At the RPBE on rescaled PBEsol geometries level, a kink in the step along [1-10] on the (110) surface of Rh (Fm-3m) (unreconstructed, from the vicinal (15 17 -3) surface with kinks 8.0 Å apart and terraces 10.1 Å wide) (remark: the same calculation in r2SCAN+rVV10 missed its lab check; not converged with the slab's thickness or the k-mesh) shows an inverse linear density of thermal kinks estimated at 25 °C with no kink–kink interaction of 1300 nm, an inverse linear density of thermal kinks estimated at 200 °C with no kink–kink interaction of 43 nm and an inverse linear density of thermal kinks estimated at 400 °C with no kink–kink interaction of 8.0 nm.